Computed values

crystal & theory & result \\
\hline
molybdenum diphosphide (111) grown on antimony selenide (100) & r2SCAN+rVV10 & closest atomic contact across the interface 2.35 Å; interface dipole Δ -0.0286 eV \\
titanium disilicide (021) (Cmcm) grown on TlErS$_{2}$(0001) & r2SCAN+rVV10 & closest atomic contact across the interface 2.87 Å; interface dipole Δ 1.15 eV \\
Pt$_{2}$Ge$_{3}$(100) grown on YNiSb(110) & r2SCAN+rVV10 & closest atomic contact across the interface 2.38 Å; interface dipole Δ 1.07 eV \\
tungsten carbide (10$\bar{1}$0) grown on indium arsenide (110) & r2SCAN+rVV10 & closest atomic contact across the interface 1.98 Å; interface dipole Δ 1.03 eV \\
platinum digermanide (010) grown on monoclinic zirconia(11$\bar{1}$) & r2SCAN+rVV10 & closest atomic contact across the interface 1.85 Å; interface dipole Δ 0.626 eV \\
aluminum(110) grown on silver aluminate (10$\bar{1}$0) & r2SCAN+rVV10 & closest atomic contact across the interface 1.77 Å; interface dipole Δ -0.540 eV \\
neodymium monosulfide (100) grown on Cu$_{2}$CdSnTe$_{4}$(001) & r2SCAN+rVV10 & closest atomic contact across the interface 2.45 Å; interface dipole Δ -2.60 eV \\
scandium monosulfide (100) grown on cubic cadmium sulfide (100) & r2SCAN+rVV10 & closest atomic contact across the interface 2.46 Å; interface dipole Δ -1.45 eV \\
platinum monogermanide (011) grown on disilicon dinitride oxide (100) & r2SCAN+rVV10 & closest atomic contact across the interface 1.79 Å \\
Pm-3m LaZn(110) on P63/m Nb3Te4(10-10) & r2SCAN+rVV10 & closest atomic contact across the interface 2.62 Å \\
titanium nitride (100) grown on potassium bromide (100) & r2SCAN+rVV10 & closest atomic contact across the interface 3.11 Å; interface dipole Δ 0.561 eV \\
P63/mmc Os(0001) on Pn-3m SiC2N4(111) & r2SCAN+rVV10 & closest atomic contact across the interface 2.17 Å \\
molybdenum(110) grown on monoclinic alumina(100), coincidence cell 2 & r2SCAN+rVV10 & closest atomic contact across the interface 2.39 Å; interface dipole Δ 1.45 eV \\
P63/mmc Mo2GaC(0001) on Cm B4C(010) & r2SCAN+rVV10 & closest atomic contact across the interface 2.00 Å; interface dipole Δ 0.180 eV \\
silver(110) grown on lithium triborate (100) & r2SCAN+rVV10 & closest atomic contact across the interface 2.40 Å; interface dipole Δ 0.704 eV \\
gold(110) grown on KSmS$_{2}$(10$\bar{1}$4) & r2SCAN+rVV10 & closest atomic contact across the interface 2.43 Å; interface dipole Δ 1.76 eV \\
Pm-3n V3Ge(100) on Aea2 Si2CN4(100) & r2SCAN+rVV10 & closest atomic contact across the interface 2.04 Å; interface dipole Δ -0.960 eV \\
I4/mmm WSi2(001) on Ia-3 Lu2O3(100) & r2SCAN+rVV10 & closest atomic contact across the interface 1.62 Å; interface dipole Δ 0.382 eV \\
platinum(111) grown on silver hexafluorotantalate (102) & r2SCAN+rVV10 & closest atomic contact across the interface 2.35 Å; interface dipole Δ -1.44 eV \\
Im-3m Mo(110) on Pm-3m KHgF3(110) & r2SCAN+rVV10 & closest atomic contact across the interface 2.16 Å; interface dipole Δ -0.255 eV \\
Fm-3m Rh(100) on Fd-3m ZnGa2O4(100) & r2SCAN+rVV10 & closest atomic contact across the interface 1.99 Å \\
NbRu(101) grown on lead chlorofluoride (001) & r2SCAN+rVV10 & closest atomic contact across the interface 2.41 Å; interface dipole Δ -0.795 eV \\
I4/mcm W5Si3(101) on Pna21 MgSiN2(010) & r2SCAN+rVV10 & closest atomic contact across the interface 1.92 Å; interface dipole Δ 1.51 eV \\
titanium ditelluride (0001) grown on dicalcium silicate (100) & r2SCAN+rVV10 & closest atomic contact across the interface 3.12 Å; interface dipole Δ 0.682 eV \\
iron platinum (001) grown on gallium antimonide (100) & r2SCAN+rVV10 & closest atomic contact across the interface 2.49 Å; interface dipole Δ 0.241 eV \\
Im-3m Nb(110) on Fd-3m ZnGa2O4(110) & r2SCAN+rVV10 & closest atomic contact across the interface 2.09 Å; interface dipole Δ -0.0431 eV \\
Pm-3m LuMg(110) on P213 RuSi(110) & r2SCAN+rVV10 & closest atomic contact across the interface 2.50 Å; interface dipole Δ -1.50 eV \\
barium zirconate (110) grown on germanium(100), coincidence cell 3 & r2SCAN+rVV10 & closest atomic contact across the interface 1.89 Å; interface dipole Δ -1.52 eV \\
Im-3m Na(100) on I41/a BaWO4(001) & r2SCAN+rVV10 & closest atomic contact across the interface 2.32 Å; interface dipole Δ 0.418 eV \\
potassium hexachlorostannate (110) grown on silicon(100), coincidence cell 3 & r2SCAN+rVV10 & closest atomic contact across the interface 2.13 Å; interface dipole Δ -0.384 eV \\
tungsten diphosphide (010) grown on Cu$_{2}$CdSiTe$_{4}$(001) & r2SCAN+rVV10 & closest atomic contact across the interface 2.23 Å; interface dipole Δ 0.616 eV \\
tantalum hemicarbide (01$\bar{1}$1) grown on orthorhombic barium titanate (010) & r2SCAN+rVV10 & closest atomic contact across the interface 2.06 Å; interface dipole Δ 0.993 eV \\